Formula	Space group	Case	Method	Remark	Result	measured
orthorhombic HfRh	#63	-	r2SCAN	-	E_form -0.9 eV atom⁻¹	HfRh (phase not stated): formation enthalpy = -191.6 kJ/mol (standard enthalpy, calorimetry at 1400 K, high-temperature mixing calorimetry)
orthorhombic GeSi7	#38	-	PBEsol	-	volume 20 Å^3/atom	-
tetragonal AuAg4	#87	at 5 GPa	r²SCAN+SOC	-	electronic DOS in a window of about ±0.2 eV centered on the Fermi energy 0.246 states/eV per atom	-
cubic Ir7Ga	#225	-	PBEsol	without LO-TO splitting	ω_max(Γ) 218 cm^-1	-